Compound & Space group & System & Theory & Remark & Result \\
\hline
Ag5Pd4Pr & No. 123 & - & DFT (r2SCAN) & - & phonon-limited resistivity at 300 K along the best direction 6.75 μΩ cm; ratio of the highest to the lowest resistivity by direction 2.52; phonon-limited resistivity at 77 K by Ziman's formula in r2SCAN 1.62 μΩ cm; rise of the phonon-limited resistivity with temperature at 300 K in r2SCAN 0.348 % per K; Drude lifetime of the electrons at 300 K in r2SCAN 32.4 fs; plasma energy in r2SCAN 4.23 eV \\
Li2CaRh & Fm-3m & - & r2SCAN, for the best-conducting or the mean polarisation & above a zero of ε1 at 0.71 eV that is too damped to count & energy of the lowest plasmon for the best-conducting or the mean polarisation 4.57 eV \\
CSbZr2 & No. 194 & - & a learned potential, quasi-harmonic to first order, on a structure that the potential relaxed and DFT didn't & - & thermal expansion along c at 300 K by a learned potential 9.9 10⁻⁶/K \\
CuBO2 & I-42d & - & r2SCAN, harmonic & - & lowest optical phonon at Γ (negative if imaginary) by r2SCAN 108 cm⁻¹; highest phonon at Γ without the LO shift by r2SCAN 940 cm⁻¹; lowest phonon among the waves that double the cell (negative if imaginary) by r2SCAN 84 cm⁻¹; most imaginary phonon (negative, or 0 if there is none) by r2SCAN 0 cm⁻¹; top of the phonon spectrum by r2SCAN 1062 cm⁻¹; mean phonon frequency by r2SCAN 497 cm⁻¹ \\
Rb2HgTe2 & Ibam & - & r2SCAN, of the electrons alone, at long wavelengths & - & refractive index 2.220; birefringence 0.360 \\
BHgO3Zn & No. 8 & - & hybrid DFT (HSE06) & - & theoretical band gap 3.7 eV \\
SiBr2 (silicon dibromide) & No. 62 & gap: HSE06, wavelength: 282, thickness: 500 & an independent-particle absorption spectrum (r2SCAN, shifted to HSE06's gap) & - & theoretical height of the onset of absorption above the band gap 0.00 eV; spread of the onset of absorption between polarisations 1.75 eV; absorption coefficient at 282 nm 6.14 per μm; limiting solar efficiency of a film 500 nm thick 9.2 % \\
NaYF4 (sodium yttrium fluoride) & No. 143 & - & r2SCAN+rVV10 & without LO-TO splitting & top optical phonon 456 cm-1 \\
PRbRh & No. 129 & - & vdW-DF3-opt2 & - & energy of formation -0.6 eV/atom \\
C4Tc2Ti5 & No. 139 & - & DFT (r2SCAN) & - & net moment 0.0 μB/atom \\
As2CaMg2 & No. 164 & - & DFT (r2SCAN) & - & mean electron mass 0.41 m_e \\
Ba2O7Si2Zn & No. 15 & - & DFT (r2SCAN) & - & electronic permittivity 3.01 \\
GaPN2 & P21 & - & perturbation theory (r2SCAN) & - & electronic permittivity, as AMSET was given it 5.1 \\
Ga2I4Sr & No. 65 & - & DFT (r2SCAN) & - & electronic permittivity by r2SCAN 5.88 \\
RbNaMg2F6 & R3 & - & DFT (r2SCAN) & - & density 3.57 g/cm³; cohesive energy 4.54 eV/atom \\
AsF3 (arsenic(III) fluoride) & No. 33 & - & G0W0 from r2SCAN & - & least direct gap by G0W0 from r2SCAN 9.93 eV; excess of the least direct gap over the band gap by G0W0 from r2SCAN 0.09 eV \\
Ni2Si2Zr & No. 139 & - & DFT (r2SCAN) & - & net moment 0.0 μB/atom \\
AsGaTe2Zn2 & No. 44 & - & r2SCAN+rVV10 & - & volume 26 Å³/atom \\
LiAcSb2S & P4/nmm & - & r2SCAN+rVV10 & - & density 6.63 g/cm³; cohesive energy 4.11 eV/atom; states at Fermi level 0.29 per eV per atom \\
Hg2Sb4O5Br4 & P21/c & - & hybrid DFT (HSE06) & - & theoretical band gap 3.3 eV \\
A15 PtTi3 & - & - & DFT (r2SCAN) & - & largest atomic moment 0.43 μB; size of the spin polarisation at Fermi level 3 % \\
AuC4Rb & No. 51 & - & r2SCAN+rVV10 & - & energy of formation -0.1 eV/atom \\
HgPbTm & No. 189 & - & DFT (r2SCAN) & 4f moments left out & net moment 0.0 μB/atom \\
Br2NbS2 & No. 2 & - & hybrid DFT (HSE06) & - & theoretical least direct gap 2.47 eV \\